* trigonal CoFe3NiPd (No. 156): DFT-PBEsol magnetic moment per atom 1.8 Bohr magnetons per atom
* tetragonal Al3Ti5 (No. 140), on the lattice of Zr5Al3: GAM magnetic moment per atom 0.3 Bohr magnetons per atom
* orthorhombic Cr2NiSn3 (No. 65): BEEF-vdW magnetic moment per atom 0.9 Bohr magnetons per atom
* ZrIrCo4 (F-43m): DFT-r2SCAN magnetic moment per atom 1.2 Bohr magnetons per atom
* Hf2TiCrN4 (Pmm2), +1.6% biaxial strain in the (100) plane, other dimensions held: DFT-r2SCAN magnetic moment per atom 0.3 Bohr magnetons per atom
* cubic Co4IrTa (No. 216): DFT-PBEsol magnetic moment per atom 0.9 Bohr magnetons per atom
* CuAl2-type iron distannide, -2.4% biaxial strain in the (001) plane: SCAN+rVV10 magnetic moment per atom 0.6 Bohr magnetons per atom
* Na2AuCoO4 (Pm), at 8 GPa: DFT-PBEsol magnetic moment per atom 0.0 Bohr magnetons per atom
* monoclinic H6HgMn (No. 12): rev-vdW-DF2 magnetic moment per atom 0.4 Bohr magnetons per atom
* tetragonal Co3InSn2 (No. 99): rev-vdW-DF2 magnetic moment per atom 0.6 Bohr magnetons per atom
* tetragonal CCoLa2Pt (No. 123), on the lattice of La2CoAuC: DFT-PBEsol magnetic moment per atom 0.0 Bohr magnetons per atom
* HfWVTe6 (P3m1): DFT-HSE06 magnetic moment per atom 0.1 Bohr magnetons per atom
* B2 cobalt monosilicide, spins alternating (111) planes: MN15-L magnetic moment per atom 0.0 Bohr magnetons per atom
* tetragonal CrInPt2 (No. 123), +2.4% biaxial strain in the (001) plane: MN15-L magnetic moment per atom 0.0 Bohr magnetons per atom
* Mg4Mn3S6Se (R3m): DFT-PBEsol magnetic moment per atom 1.1 Bohr magnetons per atom
* tetragonal Ge2NpRh2 (No. 139), +4.5% uniaxial strain along [001]: DFT-PBEsol magnetic moment per atom 0.8 Bohr magnetons per atom
* trigonal Al2Fe7 (No. 164): DFT-r2SCAN magnetic moment per atom 1.8 Bohr magnetons per atom
* MnTiCl6 (R-3), +3.38% shear strain between [11-20] and [0001]: DFT-PBEsol magnetic moment per atom 0.6 Bohr magnetons per atom
* trigonal Cr2Ru (No. 164): r²SCAN+SOC (remark: doubtful) magnetic moment per atom 0.7 Bohr magnetons per atom
* trigonal Au2CoInPd (No. 156), +1% uniaxial strain along [0001]: DFT-r2SCAN magnetic moment per atom 0.0 Bohr magnetons per atom
* tetragonal As3Co4Eu (No. 123): DFT-HSE06 magnetic moment per atom 0.9 Bohr magnetons per atom
* orthorhombic PuSn2 (No. 65): DFT-HSE06 (remark: doubtful: it relaxed to a cell whose proportions differ from the given one's by over 8%) magnetic moment per atom 0.0 Bohr magnetons per atom
* Fe3CoNi12 (P4/mmm): DFT-r2SCAN magnetic moment per atom 1.2 Bohr magnetons per atom
* tetragonal silver iron sulfide (AgFeS2) (No. 82): DFT-PBEsol magnetic moment per atom 0.0 Bohr magnetons per atom